First-principles data

Task: estimate the DFT (LDA) result for trigonal Ta3Ge2Si (space group P-3m1).
Answer: formation energy 0.0 eV per atom

Task: estimate the DFT (LDA) result for rhombohedral Al3GaO6 (space group R3).
Answer: formation energy -3.1 eV per atom

Task: estimate the DFT-PBEsol result for rhombohedral ZnMnTe2 (space group R3m) (remark: not the ground state; doubtful: it includes the strain energy of another functional's geometry).
Answer: formation energy -0.1 eV per atom

Q: What does DFT-r2SCAN give for tetragonal SnSiO4 (space group I4_1md) (remark: doubtful: it includes the strain energy of another functional's geometry)?
A: The formation energy is -2.3 eV per atom.

As measured, TiC (Fm-3m) has a formation enthalpy of -183.8 kJ/mol (face-centred cubic, 298 K).
Task: estimate the DFT-PBEsol result for rock-salt TiC (space group Fm-3m).
Answer: formation energy -0.9 eV per atom

Task: estimate the rev-vdW-DF2 result for rhombohedral AlIn4As5 (space group R3m).
Answer: formation energy -0.2 eV per atom

Task: estimate the PBE+U result for cubic RhEu4Mg (space group F-43m).
Answer: formation energy -0.2 eV per atom

Task: estimate the DFT-PBEsol result for TiIrCoAl (space group Pmmm).
Answer: formation energy -0.7 eV per atom

In experiments on Ca3SiO5 (R3m), the formation enthalpy is -700.6 kcal/mol (hatrurite).
Q: What does PBE+D3(BJ) give for rhombohedral Ca3SiO5 (remark: doubtful: it includes the strain energy of another functional's geometry)?
A: The formation energy is -3.1 eV per atom.

Task: estimate the DFT-r2SCAN result for WVGeSi3 (space group Cm).
Answer: formation energy -0.2 eV per atom

Task: estimate the PET-OMAD-S (machine-learned potential) result for rhombohedral Au5Sb (space group R32).
Answer: formation energy 0.0 eV per atom

Q: What does MACE-MPA-0 (machine-learned potential) give for trigonal TiNb4Ta3C4 (space group P3m1)?
A: The formation energy is -0.6 eV per atom.